Computed values

SrYAgSTe2 [Cmcm], (010) surface, 14.3 Å film | DFT-r2SCAN | calculated band gap 1.5 eV
Pd3Te2 [R32, #155] | DFT-HSE06 | calculated band gap 0.0 eV
Pt3Cu2(10-10) [P-3m1, #164], 4.7 Å film | DFT-HSE06 | calculated band gap 0.0 eV
HfIr2Zn [Fm-3m], (110) surface, 4.4 Å film | DFT-HSE06 | calculated band gap 0.0 eV
HgZnS2, thin film exposing the (110) face, about 8 Å thick (on the ordered crystal's own axes) | DFT-HSE06 | calculated band gap 2.5 eV
Ca2PF(0 1 0) [Pmmn, #59], 10.6 Å film | HSE12 | calculated band gap 0.7 eV
Sc3NiAl3Si2(10-10) [P-62m, #189], 5.7 Å film | HISS | calculated band gap 0.0 eV
K2UF6 (potassium hexafluorouranate(IV)) [P-62m, #189] | DFT-HSE06 | calculated band gap 3.5 eV
Ga2SeS [Pmn21, #31], 2D slab, 2 layers | GW (G0W0@r2SCAN) | calculated band gap 3.3 eV
Nb2CuAl3(10-10) [P63/mmc, #194], 8.8 Å film | DFT-HSE06 | calculated band gap 0.0 eV
Ge3SSeTe(0 1 0) [Cm, #8], 9.9 Å film | DFT-PBEsol | calculated band gap 0.6 eV
Ti3SnC [P4/mbm, #127] | DFT-HSE06 | calculated band gap 0.0 eV